Computed values

1. RbKSb₂S₄ [C2, #5]: DD-r²SCANH computed widest gap in the density of states around E_F 3.097 eV, computed E_gap (HOMO-LUMO) 3.097 eV
2. HfPdGa intermetallic [P6̄2c, #190], Ni_Pd defect (10-fold site), 1 of 12 replaced: r2SCAN meta-GGA density of electronic states g(E) within roughly 0.4 eV on either side of the Fermi level 0.368 states/eV per atom
3. PdPtSi₄ (palladium platinum silicide) [Fdd2, #43]: r2SCAN meta-GGA alloy formation enthalpy from the Pnnm parent compounds PtSi₂ and PdSi₂ -1.381 meV per atom
4. IrCu₃ intermetallic [R3̄m, #166], (112̄0) surface plane, 6.5 Å thick: DFT-LDA work function φ 4.77 eV
5. indium(II) telluride (InTe) [R3̄m, #166], 2D form, 1-layer-thick film: rVV10 reciprocal of the direction-averaged inverse hole effective mass 3.123 mₑ
6. ScAl5N6 [P31m]: HSE06 hybrid DFT computed bandgap 5.25 eV
7. Pd₇InSb₂As₂ [C2/m, #12], neutral As_Pd defect (12-fold site), 48-atom cell, μ_i = μ_i(pure element): DFT (PBEsol) E_form 1.44 eV
8. TaTi₄Tl₃ intermetallic [Cmmm, #65]: DFT (PBEsol) ΔH_f 0.01 eV per atom
9. Cd2Zn5S7 [Cm]: HSE06 hybrid DFT computed widest gap in the density of states around E_F 2.800 eV, computed E_gap (HOMO-LUMO) 2.800 eV
10. Y3ScSi6Ge6 [Cm]: r2SCAN meta-GGA ΔH_f -0.39 eV per atom
11. Fe₃N₂ (iron nitride) [Pnma, #62], (100) surface plane, 5.7 Å thick: HISS computed bandgap 0.00 eV
12. TiIrP (titanium iridium phosphide) [Pnma, #62], neutral Oᵢ defect, supercell of 24 atoms: PBEsol+U density of electronic states g(E) within roughly 0.4 eV on either side of the Fermi level 0.337 states/eV per atom